a-InGaZnO₄ functionalized with OH at 6.9 groups/nm², surface Zn atom (bonded to 4 O; 1.1 Å below the adsorbate-free surface's top heavy atom) beside intact adsorbed WF6, 0.86 nm⁻² coverage; HSE06 ΔSCF on r2SCAN+rVV10 geometries (remark: its lab check passed, but had no case like this; one small patch, and a learned potential made the glass; the surface is metastable, as it has a lower form; a bond of the surface opens); EB(Zn 2p3/2) − EB(substrate Zn 2p3/2) 1.12 eV